First-principles data

| Crystal | Space group | Case | Method | Remark | Extrinsic diffusion activation energy (fixed vacancy concentration) [eV] |
|---|---|---|---|---|---|
| orthorhombic molybdenum mononitride | Pnma, no. 62 | vacancy-mediated migration of palladium, on Mo's site, paired with a vacancy of Mo, axes b < c < a | PBEsol on r²SCAN geometries | the same calculation in r2SCAN missed its lab check; the perfect host can distort, which makes this less sure; a structure wasn't relaxed in its final electronic state | 2.71 |
| cubic titanium nitride | Fm3̄m, no. 225 | vacancy-mediated migration of antimony, on Ti's site, paired with a vacancy of Ti | PBEsol on r²SCAN geometries | the same calculation in r2SCAN missed its lab check | 3.47 |